Simulation summary

antipolar orthorhombic (Pbca) HfO2 with Y on 6.25% of the cation sites and Ta on 6.25% of the cation sites, clamped to the polar phase's (001) plane at 0% biaxial strain, in its own lowest orientation, one quasi-random Hf28Y2Ta2O64 cell | HSE06 on r2SCAN+rVV10 geometries (remark: not checked against measurements) | calculated Eg (counting any defect levels): 5.41 eV
van der Waals homobilayer of CdI2 (twist angle θ = 0°, AbC BcA stacking), site letters run upward through the stack, cations lowercase and anions uppercase | HSE06 on r2SCAN+rVV10 geometries (remark: not checked against measurements) | calculated Eg: 3.20 eV
tetragonal polymorph of Hf0.5Zr0.5O2 (P42/nmc) with tin replacing 6.25% of the host cations, Hf15Zr15Sn2O64 SQS supercell, one configuration, matched to the polar phase's (111) plane at -2% biaxial strain, own lowest-energy orientation | HSE06 on r2SCAN+rVV10 geometries (remark: not checked against measurements; the tetragonal cell is distorted, and is tetragonal only on average) | calculated Eg (counting any defect levels): 5.58 eV
GaN (wurtzite), Mg content 16.7% and Hf content 16.7% of cation sites, (0001) film, +2% biaxial strain, Ga32Mg8Hf8N48 SQS cell, homogeneous polarization switching via the h-BN-like structure | HSE06 on r2SCAN+rVV10 geometries | calculated Eg (at the transition state): 2.65 eV
polar orthorhombic (Pca21) ZrO2 with Ce on 6.25% of the cation sites, (001) film at +3% biaxial strain, one quasi-random Zr30Ce2O64 cell, lowest unconstrained path found for polarization reversal in 32 formula units | HSE06 on r2SCAN+rVV10 geometries | calculated Eg (at the transition state): 3.86 eV
Mg-substituted polar orthorhombic Hf0.75Zr0.25O2 with Mg on 3.12% of cation sites and 1.56% of the O sites vacant to compensate it, σ = 0, single SQS configuration, Hf23Zr8MgO63 | DFT-LDA (remark: not checked against measurements) | calculated Eg (counting any defect levels): 3.62 eV
polar orthorhombic (Pca21) Hf0.5Zr0.5O2 with N on 3.12% of the anion sites and F on 3.12% of the anion sites, stress-free, one quasi-random Hf16Zr16O60N2F2 cell | DFT-LDA (remark: not checked against measurements) | calculated Eg (counting any defect levels): 3.77 eV
AlN in the sodium chloride structure with Si occupying 2.08% of the cation positions and C occupying 2.08% of the anion positions, σ = 0, single SQS configuration, Al47SiCN47 | HSE06 on r2SCAN+rVV10 geometries (remark: this method missed its lab check) | calculated Eg (counting any defect levels): 5.25 eV
antipolar orthorhombic (Pbca) ZrO2 with N on 3.12% of the anion sites and compensating vacancies on 1.56% of the O sites, clamped to the polar phase's (111) plane at 0% biaxial strain, in its own lowest orientation, Zr32O61N2 cell | r2SCAN+rVV10 (remark: not checked against measurements) | calculated Eg (counting any defect levels): 3.61 eV
5-layer stack of H-MoTe2 in AbA BcB CaC BcB CaC stacking, site letters run upward through the stack, cations lowercase and anions uppercase | HSE06 on r2SCAN+rVV10 geometries (remark: not checked against measurements) | calculated Eg: 1.33 eV
t-Hf0.5Zr0.5O2:Y (P42/nmc) with 12.5% Y on the cation sublattice and 3.12% charge-compensating V_O on the O sublattice, Hf14Zr14Y4O62 SQS supercell, one configuration, matched to the polar phase's (111) plane at +2% biaxial strain, own lowest-energy orientation | GGA-PBEsol (remark: not checked against measurements; the tetragonal cell is distorted, and is tetragonal only on average) | calculated Eg (counting any defect levels): 3.82 eV
polar Pca2₁ phase of ZrO2 with 3.12 cat.% Ge and 3.12 cat.% Ce, σ = 0, single SQS configuration, Zr30GeCeO64 | HSE06 hybrid DFT (remark: not checked against measurements) | calculated Eg (counting any defect levels): 4.13 eV